Calculated properties

Crystal & Symmetry & System & Functional & Remark & Result \\
\hline
Ag5Pb2O6 & P-31m & Al substituting for Pb, 25% Al & r2SCAN & - & density of electronic states g(E) within roughly 0.4 eV on either side of the Fermi level 0.065 states/eV per atom \\
orthorhombic ordered Sn$_{0.25}$Ge$_{0.75}$ & No. 31 & - & PBE & - & density of electronic states g(E) within roughly 0.4 eV on either side of the Fermi level 0.078 states/eV per atom \\
Fe3CoPdNi & P4mm & - & vdW-DF2 & - & density of electronic states g(E) within roughly 0.4 eV on either side of the Fermi level 0.879 states/eV per atom; spin polarisation in the vicinity of the Fermi level -63.05 %; largest on-site spin moment 2.924 μ_B \\
hexagonal TaC & No. 194 & - & PBEsol & - & density of electronic states g(E) within roughly 0.4 eV on either side of the Fermi level 0.381 states/eV per atom \\
CuAl$_2$O$_4$ spinel & - & - & PBEsol & doubtful: the average over energy may be far from the value at the Fermi level itself, and can even change the other way & density of electronic states g(E) within roughly 0.4 eV on either side of the Fermi level 0.449 states/eV per atom; spin polarisation in the vicinity of the Fermi level -76.35 % \\
tetragonal LaMn$_2$Ge$_2$ & No. 139 & As-on-Ge substitution, site fraction 1/10 & PBEsol & - & density of electronic states g(E) within roughly 0.4 eV on either side of the Fermi level 0.663 states/eV per atom; spin polarisation in the vicinity of the Fermi level -20.45 %; total spin moment per cell 18.65 μ_B; largest on-site spin moment 1.955 μ_B \\
orthorhombic PdZnAl$_6$ & No. 47 & neutral Al vacancy (site 1 of 3), calculated in a cell of 32 atoms & PBEsol & - & density of electronic states g(E) within roughly 0.4 eV on either side of the Fermi level 0.379 states/eV per atom \\
Fe2CoNiB4 & Pm & - & PBEsol & - & density of electronic states g(E) within roughly 0.4 eV on either side of the Fermi level 0.564 states/eV per atom; spin polarisation in the vicinity of the Fermi level -39.61 %; largest on-site spin moment 0.710 μ_B \\
tetragonal CdGeBi$_2$ & No. 115 & Sn-on-Bi substitution, 6.25% Sn substitution & BLYP & - & density of electronic states g(E) within roughly 0.4 eV on either side of the Fermi level 0.547 states/eV per atom \\
hexagonal NbMoSe$_4$ & No. 187 & neutral Se vacancy (next to 3 Mo), calculated in a cell of 24 atoms & PBE+D3(BJ) & - & density of electronic states g(E) within roughly 0.4 eV on either side of the Fermi level 0.504 states/eV per atom \\
Ge-IV & - & substitutional Sb dopant, 3.12% Sb substitution & GFN1-xTB (tight binding) & - & density of electronic states g(E) within roughly 0.4 eV on either side of the Fermi level 0.259 states/eV per atom \\
orthorhombic Hf$_2$TiCN$_2$ & No. 44 & - & PBE & - & density of electronic states g(E) within roughly 0.4 eV on either side of the Fermi level 0.308 states/eV per atom \\
tetragonal ordered Ta$_{0.5}$Nb$_{0.5}$Al$_3$ & No. 123 & Ti-on-Nb substitution, site fraction 1/4 & PBEsol & - & density of electronic states g(E) within roughly 0.4 eV on either side of the Fermi level 0.203 states/eV per atom \\
hexagonal NbWSe$_4$ & No. 187 & - & rVV10 & - & density of electronic states g(E) within roughly 0.4 eV on either side of the Fermi level 0.418 states/eV per atom \\
TaNbAsP & Imm2 & Si substituting for P, 20% Si & PW91 & - & density of electronic states g(E) within roughly 0.4 eV on either side of the Fermi level 0.302 states/eV per atom \\
orthorhombic Ti$_2$TaNbAl$_{12}$ & No. 47 & neutral Ta antisite on the Al site (site 1 of 6), calculated in a cell of 32 atoms & optB88-vdW & - & density of electronic states g(E) within roughly 0.4 eV on either side of the Fermi level 0.328 states/eV per atom \\